Cu2GeSSe2 (100) in Cmc21, #36 (t_film = 5.8 Å) was studied in vdW-DF2, where its calculated minimum direct band gap equals 0.922 eV.

Within r2SCAN+D3(BJ), La3Ir3Ga2 (110) in Cmcm, #63 (t_film = 7.8 Å) is found to have a DOS near EF (about ±0.2 eV) of 0.643 states/eV per atom.